1. VTe4 [P4/nbm, tetragonal], sheet, 2 layers: HSE06+D3(BJ) magnetic moment per atom 0.3 μB/atom
2. Co2PdPtNi5 [Cm]: HSE12 (remark: doubtful: the cell isn't fully relaxed) magnetic moment per atom 1.1 μB/atom
3. ErTl [Pm-3m]: PBEsol+U magnetic moment per atom 1.6 μB/atom
4. RuCo4Ni [Amm2, orthorhombic]: HSE06 magnetic moment per atom 1.6 μB/atom
5. TbB2 [P6/mmm, hexagonal]: OFR2 magnetic moment per atom 2.1 μB/atom
6. Ca2FeMoO6 [P21/c], (010) surface, 11.0 Å film: r2SCAN magnetic moment per atom 0.4 μB/atom
7. LiFeO3 (100) surface [Pnna, orthorhombic], 9.5 Å film: PBEsol (remark: not the ground state) magnetic moment per atom 0.5 μB/atom
8. MnPt2Cu6 (001) surface [C2/m, monoclinic], 11.1 Å film: HSEsol (remark: not the ground state) magnetic moment per atom 0.5 μB/atom
9. Co4Pd3Pt3Ni2 [P1, triclinic]: r2SCAN magnetic moment per atom 1.0 μB/atom
10. MnFeB8 [P2/m, monoclinic]: HSE06 magnetic moment per atom 0.1 μB/atom
11. GdSeO3Cl [Pnma, orthorhombic]: HSE06 magnetic moment per atom 1.2 μB/atom
12. CoPt4Cu3 [P1, triclinic]: PBEsol magnetic moment per atom 0.3 μB/atom
13. FeCoPt6Cu8 [P-1]: HSE06 magnetic moment per atom 0.4 μB/atom
14. InMnI3, (110) film, about 8 Å thick (on the ordered crystal's own axes), with Br for the outermost I: HSE06 magnetic moment per atom 1.0 μB/atom
15. USSe [Pnma, orthorhombic]: HSE12s magnetic moment per atom 0.7 μB/atom; vs measured: saturation moment per atom = 0.333 μB (PbCl2 type)
16. Ti3Pd2PtIn3 [P-62m, hexagonal]: LDA magnetic moment per atom 0.0 μB/atom
17. CoPt4 (110) surface [I4/m, tetragonal], 4.3 Å film: r2SCAN magnetic moment per atom 0.8 μB/atom
18. DyCu2Si2 [I4/mmm, tetragonal]: MS-PBEl magnetic moment per atom 0.9 μB/atom
19. Cr2O3, (010) film, about 8 Å thick, with V for the outermost Cr: MS-B86bl magnetic moment per atom 1.0 μB/atom
20. TaNbMoCr [F-43m], (110) surface, 6.6 Å film: r2SCAN magnetic moment per atom 0.6 μB/atom
21. Fe5Ga (100) surface [Cmmm, orthorhombic], 3.9 Å film: HSE12 magnetic moment per atom 2.5 μB/atom
22. AgCo3CuAl3 [P4mm, tetragonal]: AM05 magnetic moment per atom 0.4 μB/atom
23. MoMnGaC (11-20) surface [P-3m1, trigonal], 5.9 Å film: HSE12 magnetic moment per atom 0.9 μB/atom
24. TbCoO3 [Pnma, orthorhombic]: HSE06 magnetic moment per atom 1.2 μB/atom